r2SCAN run on Br5ClCs2Pb in No. 107 (remark: doubtful) finished: hole effective mass (harmonic mean over directions) = 1.236 m0
r2SCAN run on HgSTe4Zn4 in No. 160 (remark: doubtful: the gap is so narrow that the bands may be inverted) finished: hole effective mass (harmonic mean over directions) = 0.184 m0
mTASK run on AsO8VY2 in No. 119 (remark: doubtful) finished: hole effective mass (harmonic mean over directions) = 4.172 m0
r2SCAN run on HfMgO6Sc2 in No. 146 (remark: doubtful: two programs disagree under PBEsol) finished: hole effective mass (harmonic mean over directions) = 5.621 m0